With r2SCAN meta-GGA, we obtain for Ca₂ZnIn in P4/mmm, #123 an interband ε2 (3 eV) of 7.2 and an interband ε2 (5 eV) of 4.2.
Calculations on ScRh6SiAs3 in P-6m2 with r2SCAN meta-GGA yield a nearest neighbours (Rh–As) of 2.39 Å, a nearest neighbours (Rh–Si) of 2.46 Å and a nearest neighbours (Sc–As) of 2.97 Å.
Calculations on Mg₃₀AlVO₃₂ in P4/mmm, #123 with r2SCAN+U yield a mean Bader charge (Mg) of 1.74 e, a mean Bader charge (Al) of 2.56 e, a mean Bader charge (V) of 1.43 e and a mean Bader charge (O) of -1.75 e.
Calculations on Pd₃SbO₈ in R3̄m, #166 with r2SCAN meta-GGA yield a log moment slope with log volume of 1.09 and a hydrostatic bulk modulus of 89.2 GPa.
Calculations on K₃NaPu₂O₉ in P3̄m1, #164 with r2SCAN+U yield a nearest neighbours (Pu–O) of 1.91 Å, a nearest neighbours (Na–O) of 2.35 Å and a nearest neighbours (K–O) of 2.96 Å.
With r2SCAN meta-GGA, we obtain for Ba₂Ir₃Sn₅ in Ibam, #72 a nearest neighbours (Ir–Sn) of 2.67 Å and a nearest neighbours (Ba–Sn) of 3.33 Å.
Calculations on TlNiCrCl₆ in P312, #149 with r2SCAN+U+rVV10 yield a net moment of 0.00 μB/atom.
Calculations on RaCu₂O₄ in I4₁/a, #88 with r2SCAN meta-GGA yield a mean Bader charge (Ra) of 1.66 e, a mean Bader charge (Cu) of 1.25 e and a mean Bader charge (O) of -1.04 e.
With r2SCAN meta-GGA, we obtain for In2(HPO3)3 in P63/m a mean Bader charge (In) of 2.13 e, a mean Bader charge (H) of -0.58 e, a mean Bader charge (P) of 3.69 e and a mean Bader charge (O) of -1.51 e.
With r2SCAN meta-GGA, we obtain for NaNi₄S₂ in Cmmm, #65 a resistivity times mean free path along worst axis of 234 ×10⁻¹⁶ Ω m².
Calculations on Pd2CuZn3 in P4/mmm with r2SCAN meta-GGA yield a states at the Fermi level of 0.26 per eV per atom.
Calculations on Ca3Y3ScSe8 in R-3m with r2SCAN+rVV10 yield an elastic constant (C11) of 114 GPa, an elastic constant (C12) of 30.7 GPa, an elastic constant (C13) of 40.6 GPa, an elastic constant (C33) of 93.2 GPa, an elastic constant (C44) of 49.2 GPa and an elastic constant (C14) of -16.8 GPa.